Compound, Symmetry, System, Theory, Remark, Result
AuGaTe2, I-42d, -, DFT-HSE06, -, formation enthalpy -0.33 eV/atom
Y₂Pt₂Bi, P4/mbm, "neutral missing Y atom, 30-atom cell, from the pure elements", DFT-HSE06, doubtful: it includes the strain energy of another functional's geometry, defect formation enthalpy ΔHf 4.21 eV
MgHfSn₂, R-3m, -, PET-OMAD-S (machine-learned potential), -, V/N 21.9 Å³/atom
(100)-oriented NpAsS surface, P4/nmm, 5.7 Å film, MS1, doubtful: it includes the strain energy of another functional's geometry, surface energy 1.02 J/m²
CaNi₄O₈, R-3m, "Sn substitutional on Ni (site 1 of 2), 1 in 8", DFT-HSE06, doubtful: the cell isn't fully relaxed, N(E) within ~0.4 eV of EF 0.000 states/eV per atom; net spin magnetic moment per cell 4 μ_B; maximum atom-resolved spin moment 1.740 μ_B
(10-10)-oriented HfPdNiAl surface, P6₃mc, 10.8 Å film, DFT-PBEsol, -, surface energy 2.50 J/m²
NbPtPd4, Cmmm, -, r2SCAN-L, -, N(E) within ~0.2 eV of EF 0.695 states/eV per atom
Hf₃Ti₅N₈, R-3m, "O substitutional on N (site 3 of 4), 12.5% O", DFT-r2SCAN, -, N(E) within ~0.4 eV of EF 0.398 states/eV per atom
Al2Ga6TeS5Se2, Cm, -, rev-vdW-DF2, -, V/N 23.8 Å³/atom
(11-20)-oriented YNi₂Ga surface, P6₃/mmc, 10.2 Å film, DFT-HSE06, doubtful: it includes the strain energy of another functional's geometry, surface energy 1.63 J/m²
Sr2AlGeP, P21/m, "(010) surface, 12.7 Å film", DFT-HSE06, -, ionisation energy 3.62 eV
Ga2Te5, I4/m, "Pt substituting for Ga, 1 in 8", DFT-r2SCAN, -, substitution energy E_sub 1.77 eV